Calculations on orthorhombic Ba-Zn-Al compound Ba₂Zn₃Al (Fmmm) with DFT (r2SCAN) yield an interband ε2 (3 eV) of 6.1 and an interband ε2 (5 eV) of 5.1.

Calculations on monoclinic LiFe₄CrO₈ (lithium iron chromium oxide) (C2/m) with r2SCAN+U yield an other spins edge below the valence band top of 0.61 eV and an other spins edge above the conduction band bottom of 0.57 eV.

With r2SCAN+rVV10, we obtain for SrMgSn2Se4 (P2/m) a calculated least direct gap slope with log volume of 1.95 eV and a hydrostatic bulk modulus of 54.5 GPa.

Calculations on La2Pd3Ag (Pnma) with DFT (r2SCAN) yield an electrons per atom (filled shells, Ag 4d) of 9.8 and a band centre from the Fermi level (filled shells, Ag 4d) of -4.82 eV.

Calculations on Ba2Ag4Sn3Bi (P-4m2) with DFT (r2SCAN) yield a calculated band gap with spin-orbit coupling of 0.00 eV.

Calculations on monoclinic RaAl₂Br₈ (radium aluminum bromide) (P2/c) with r2SCAN+rVV10 yield a volume of 35.8 Å³/atom.

Calculations on Nb6Mo5Mn (Immm) with DFT (r2SCAN) yield a bulk modulus of 192 GPa.

With DFT (r2SCAN), we obtain for Na2CuAlP2 (Ibam) an electron mass (along c) of 0.61 m_e, an electron mass (along a) of 0.68 m_e and an electron mass (along b) of 0.82 m_e.

With r2SCAN+rVV10 shifted to the HSE06 gap, we obtain for CuAl2Se3I (Cm) a calculated onset above band gap of 0.45 eV, an onset of direct absorption at 10 per μm of 3.85 eV, a direct absorption at 589 nm of 0.00 per μm and an efficiency of an ideal solar cell 0.5 μm thick by direct absorption of 7.9 %.

Calculations on orthorhombic Rb₂Li₃AlO₄ (rubidium lithium aluminum oxide) (Ibam) with DFT (r2SCAN) yield a mean Bader charge (Rb) of 0.82 e, a mean Bader charge (Li) of 0.87 e, a mean Bader charge (Al) of 2.52 e and a mean Bader charge (O) of -1.70 e.

Calculations on FeCoRhIr (Pmmm) with DFT (r2SCAN) yield a mean Bader charge (Fe) of 0.77 e, a mean Bader charge (Co) of 0.44 e, a mean Bader charge (Rh) of -0.43 e and a mean Bader charge (Ir) of -0.78 e.

Calculations on Sr2Rh4SnGe3 (P-4m2) with DFT (r2SCAN) (remark: metallic, and in good metals electrons carry most of the heat) yield a bulk over shear modulus of 2.89, a longitudinal sound speed of 4.58 km/s, a transverse sound speed of 2.23 km/s, a mean sound speed of 2.51 km/s, a Debye temperature of 277 K and a minimum lattice thermal conductivity of 0.70 W/(m K).